## As1 Ca1 Sb1 (Cmcm)
r²SCAN+rVV10 results
reflectance (450 nm): 44 %
reflectance (550 nm): 58 %
reflectance (633 nm): 62 %
reflectance (650 nm): 63 %

## Hf1 Mg1 Ni1 Rh1 (F4̄3m)
DFT (r2SCAN) results
reflectance (450 nm): 37 %
reflectance (550 nm): 41 %
reflectance (633 nm): 33 %
reflectance (650 nm): 34 %

## CaNiSn (Pnma)
DFT (r2SCAN) results
reflectance (450 nm): 48 %
reflectance (550 nm): 45 %
reflectance (633 nm): 40 %
reflectance (650 nm): 41 %

## Au1 Cu2 Mg1 (Pmmn)
DFT (r2SCAN) results
reflectance (450 nm): 61 %
reflectance (550 nm): 76 %
reflectance (633 nm): 80 %
reflectance (650 nm): 80 %

## Ag1 Mg4 Sr1 (Pmma)
DFT (r2SCAN) results
reflectance (450 nm): 76 %
reflectance (550 nm): 77 %
reflectance (633 nm): 73 %
reflectance (650 nm): 72 %

## Ag3 Ba4 Zn1 (Pmm2)
DFT (r2SCAN) results
reflectance (450 nm): 43 %
reflectance (550 nm): 53 %
reflectance (633 nm): 61 %
reflectance (650 nm): 63 %

## Co2 La4 Ni1 (I4̄2d)
DFT (r2SCAN) results
reflectance (450 nm): 61 %
reflectance (550 nm): 61 %
reflectance (633 nm): 65 %
reflectance (650 nm): 66 %

## Co1 Fe1 Ni2 (Cmmm)
DFT (r2SCAN) results
reflectance (450 nm): 61 %
reflectance (550 nm): 62 %
reflectance (633 nm): 65 %
reflectance (650 nm): 65 %

## ScTiN2 (P4/mmm)
DFT (r2SCAN) results
reflectance (450 nm): 22 %
reflectance (550 nm): 17 %
reflectance (633 nm): 16 %
reflectance (650 nm): 16 %

## SrMgPd2Zn2 (P-3m1)
DFT (r2SCAN) results
reflectance (450 nm): 53 %
reflectance (550 nm): 79 %
reflectance (633 nm): 80 %
reflectance (650 nm): 79 %

## Pd2 Sn1 Tm1 (Fm3̄m)
DFT (r2SCAN) results
reflectance (450 nm): 29 %
reflectance (550 nm): 58 %
reflectance (633 nm): 60 %
reflectance (650 nm): 62 %

## Bi1 Ta1 Ti2 (P4/mmm)
DFT (r2SCAN) results
reflectance (450 nm): 50 %
reflectance (550 nm): 54 %
reflectance (633 nm): 52 %
reflectance (650 nm): 53 %